Calculated properties

According to rev-vdW-DF2, (2,4-dimethylpentadienyl)(ethylcyclopentadienyl)ruthenium adsorbed on TiN(111), with a full layer of O in the places of the next N (molecularly adsorbed at 1.08 per nm²) (remark: an idealized termination; a bond of the surface opens) has a shortest bond from adsorbate Ru to surface Ti of 2.79 Å.